Within r²SCAN, a (010) film of Sc2Ni2Zn (about 8 Å thick (on the ordered crystal's own axes), with Pt for the outermost Ni) is found to have a net magnetic moment μ of 0.08 μB/atom.

A vanadium-on-Sn substitution in Al2SnO5 [Cmcm, no. 63] (1 out of 6) was studied in r²SCANh (remark: doubtful), where its calculated maximum bandgap in the neighbourhood of the Fermi energy equals 2.225 eV.

Ga6Te5Se [Cm] was studied in r²SCAN+D3(BJ), where its conduction-band effective mass equals 0.26 m_0.

Cd5S3Te2 (100) [Imm2, no. 44] (8.6 Å thick) was studied in HISS, where its electron affinity χ equals 3.75 eV.

Zr4AgZn (110) [P4/mmm, no. 123] (6.9 Å thick) was studied in MACE-MPA-0 (machine-learned potential), where its surface energy per unit area equals 1.50 J/m^2.

RbLi2BiCl6 (11-20) [R-3, no. 148] (9.9 Å thick) was studied in vdW-DF-cx, where its IP equals 6.70 eV.

Within LDA, FeIrMnGa [F-43m] (remark: doubtful) is found to have an average volume per atom of 12.0 Å3/atom.

Within HSE06, Pb4SnSe2STe2 [Amm2] is found to have a calculated band gap of 0.78 eV.

A neutral Al antisite on the Y site (AlY) (6-fold site) in Y3Al2 [P4/mbm, no. 127] (30-atom host supercell, Y-rich regime) was studied in r²SCAN+D3(BJ)-ATM, where its formation enthalpy equals 2.24 eV.

Sc4PdNi3 (10-10) [R-3m, no. 166] (6.5 Å thick) was studied in HSE06, where its calculated band gap equals 0.00 eV.

Sc4TaP4N [Immm, no. 71] was studied in PBEsol, where its DOS within ~0.4 eV of EF equals 0.271 states/eV per atom.

Within HSE06, a (001)-oriented film of Rh2Ni3 (slab thickness ca. 13 Å, Miller indices {110} in the underlying cubic lattice, Cu substitution at the outermost Ni positions) (remark: doubtful) is found to have a work function Φ of 4.68 eV.